We ran DFT-PBEsol on RuIr₃(111) (space group No. 221) (11.0 Å thin film) and found that its E_surf is 2.81 J/m2.